Relaxed structures from a DFT study of the aqueous cleavage of the Zr-O bond of Zr(OH)3-OZr(OH)3 (a cluster model of ZrO2) by acid hydrolysis with H3O⁺; 3 further explicit waters, hydrolysis

They can include metastable forms and fragments. Learned potentials proposed many of the starting structures.

The reactants' complex (15 H, 11 O and 2 Zr atoms, charge +1, singlet), relaxed in B3LYP-D4 in a continuum of water:
28
pbc="F F F"
O 1.66 0.638 -2.832
Zr 1.459 -0.558 -1.258
O 2.929 -1.862 -1.617
O 2.377 0.536 0.196
O -0.425 0.297 -0.57
Zr -1.441 0.551 1.335
O -2.144 1.406 2.975
O -0.789 -1.27 1.988
O -1.564 2.717 0.465
O 0.053 -1.76 -2.706
O 0.687 -2.222 0.08
O -3.177 0.016 0.501
O 0.632 1.333 1.937
H -0.388 -1.39 2.861
H 3.164 -2.733 -1.273
H 3.261 0.336 0.534
H -2.109 2.189 3.538
H 0.123 -1.931 0.871
H -1.47 2.832 -0.494
H -0.538 -2.41 -2.291
H -2.32 3.265 0.732
H -3.344 -0.413 -0.349
H -0.498 -1.254 -3.325
H 1.331 -2.873 0.399
H 1.405 0.619 -3.764
H -0.965 0.581 -1.324
H 0.714 2.287 2.09
H 1.376 1.072 1.3
